First-principles data

When TaNb2Mo3 (P4/mmm) is calculated with r2SCAN, the free-carrier plasma frequency is 7.9 eV, the root mean square electron velocity on the Fermi surface is 0.85 ×10⁶ m/s, the D(EF) including both spins is 0.55 per eV per atom, the electron-phonon coupling parameter λep is 0.28, the transport electron-phonon coupling constant is 0.28 and the phonon energy at which the cumulative transport electron-phonon coupling reaches half its total is 24 meV.
We ran r2SCAN on CaAu (Cmcm) and found that its free-carrier plasma frequency is 4.9 eV, its root mean square electron velocity on the Fermi surface is 0.58 ×10⁶ m/s, its logarithmic moment ωln of the Eliashberg function is 9.1 meV, its Allen–Dynes root-mean-square phonon frequency ω2 is 13 meV, its electron-phonon coupling constant λ times mean square phonon energy is 58 meV² and its phonon energy at which the cumulative electron-phonon coupling λ(ω) reaches half its total is 7.8 meV.
When HoPtAl (Pnma) is calculated with r2SCAN, the free-carrier plasma frequency is 3.7 eV, the root mean square electron velocity on the Fermi surface is 0.48 ×10⁶ m/s, the D(EF) including both spins is 0.42 per eV per atom, the electron-phonon coupling parameter λep is 0.37, the transport electron-phonon coupling constant is 0.36 and the phonon energy at which the cumulative transport electron-phonon coupling reaches half its total is 11 meV.
When LaNiZnSn2 (P4/nmm) is calculated with PBEsol with spin–orbit coupling, the plasma frequency along the a axis is 4.5 eV and the plasma energy along the c axis is 2.7 eV.
When LaAuIn (P-62m) is calculated with r2SCAN, the free-carrier plasma frequency is 2.8 eV, the root mean square electron velocity on the Fermi surface is 0.42 ×10⁶ m/s, the logarithmic moment ωln of the Eliashberg function is 8.8 meV, the Allen–Dynes root-mean-square phonon frequency ω2 is 10 meV, the electron-phonon coupling constant λ times mean square phonon energy is 28 meV² and the phonon energy at which the cumulative electron-phonon coupling λ(ω) reaches half its total is 9.2 meV.
When BaPd (Cmcm) is calculated with r2SCAN, the free-carrier plasma frequency is 1.6 eV, the root mean square electron velocity on the Fermi surface is 0.46 ×10⁶ m/s, the D(EF) including both spins is 0.14 per eV per atom, the electron-phonon coupling parameter λep is 0.09, the transport electron-phonon coupling constant is 0.09 and the phonon energy at which the cumulative transport electron-phonon coupling reaches half its total is 7.2 meV.
When Ca5YZn6 (Cmmm) is calculated with r2SCAN, the plasma frequency along the a axis is 5.0 eV, the plasma energy ħω_p in the b direction is 4.8 eV and the plasma energy along the c axis is 4.4 eV.
We ran PBEsol with spin–orbit coupling on ZrAuGa (P-6m2) and found that its free-carrier plasma frequency is 2.5 eV, its root mean square electron velocity on the Fermi surface is 0.33 ×10⁶ m/s, its logarithmic moment ωln of the Eliashberg function is 12 meV, its Allen–Dynes root-mean-square phonon frequency ω2 is 14 meV, its electron-phonon coupling constant λ times mean square phonon energy is 62 meV² and its phonon energy at which the cumulative electron-phonon coupling λ(ω) reaches half its total is 12 meV.